Computed values

Task: estimate the HSEsol result for the (11-20) surface of RbLiRuF6 (P312) (5.3 Å film) (remark: doubtful: the run may have ended in a false, metastable or unconverged electronic or spin state).
Answer: largest atomic spin magnetic moment 1.581 μB

Task: estimate the HSE result for a neutral lanthanum vacancy in CaLaPTe (R3m) (28-atom simulation cell) (remark: doubtful: differences from other cells or methods may come from unequal k-meshes, smearings or other settings).
Answer: largest atomic spin magnetic moment 0.595 μB

Task: estimate the EV93 result for a neutral phosphorus vacancy (site 6 of 6) in ordered Ga0.375Al0.625P (Amm2) (32-atom simulation cell).
Answer: largest atomic spin magnetic moment 0.046 μB

Task: estimate the HSE03 result for rutile VO2 (P42/mnm).
Answer: largest atomic spin magnetic moment 1.030 μB

Q: What does rev-vdW-DF2 give for a neutral fluorine vacancy in ZrP2O6F2 (P-3) (33-atom simulation cell)?
A: The largest atomic spin magnetic moment is 0.268 μB.

Q: What does HSE06+D3(BJ) give for WMo2VS8 (P3m1)?
A: The largest atomic spin magnetic moment is 1.091 μB.

Q: What does EV93 give for the (110) surface of Cs2AgFeCl6 (Fm-3m) (14.3 Å thick film) (remark: not the ground state)?
A: The largest atomic spin magnetic moment is 3.901 μB.

Q: What does r²SCAN give for the (110) surface of MoGeO4 (I4_1md) (4.5 Å thick film) (remark: doubtful)?
A: The largest atomic spin magnetic moment is 0.000 μB.